Computed values

Crystal, Case, Theory, Remark, Nearest-neighbour distance from the molecule's Zr to inhibitor H [Å], Precursor Zr height above the top non-hydrogen atom of the undisturbed layer [Å], Total Bader charge of the adsorbed molecule [e]
bare W(110), "ZrCl4 adsorbed on a full inhibitor layer of butanethiol (bound by BuSH → C4H9S* + ½ H2; 6.1 per nm²), less one molecule per cell,, 1.48 nm² cell", r²SCAN+rVV10, it binds more strongly between the inhibitors; the reference layer relaxed to a lower form, 3.36, 1.4, -0.23